Simulation summary

| formula | space group | system | theory | calculated largest spacing between adjacent energy levels near the Fermi level [eV] | calculated electronic gap between occupied and empty levels [eV] | observed |
|---|---|---|---|---|---|---|
| Ru2Ge3 | P-4c2 | substitutional S impurity at the Ge site (S_Ge) (5-fold site), substituted fraction x = 1/24 | DSH | 0.491 | 0.125 | undoped Ru2Ge3 (tetragonal high-temperature phase, P-4c2): band gap = 0.34 eV (high-temperature phase, gap derived from resistivity, resistivity vs temperature) |
| Hg2Zn2S3Te | Pm | Br substituting for S (site 3 of 6), 1 in 12 | hybrid DFT (HSE06) | 0.258 | 0.000 | - |